Computed values

Calculations on the etch step (*As)2(*AsH)InBr → the surface without it + InBr(g) (InBr leaving; once the site has reacted with 1 HBr) on bare InAs(110) surface (1.57 nm² supercell) with r2SCAN+rVV10 (remark: the saddle covers only part of the step) yield a Bader charge on the reacting In atom in the transition state of 0.87 e.
Calculations on the reaction Bi(CH3)3(g) → Bi(CH3)2* + CH3* (dissociative adsorption; Bi(CH3)2 goes to the In atom and CH3 to the P atom) at the two atoms of one dimer (bare In and bare P) on clean InP(001)-2×4 reconstruction with mixed dimers (cell area 2.77 nm²) with r2SCAN+rVV10 (remark: charges from the smooth valence density) yield a net Bader charge of the reacting In at the TS of 0.30 e, a net Bader charge of the reacting P at the TS of -0.73 e, a net Bader charge of the reacting Bi at the TS of 0.67 e and a net Bader charge of the reacting C at the TS of -0.15 e.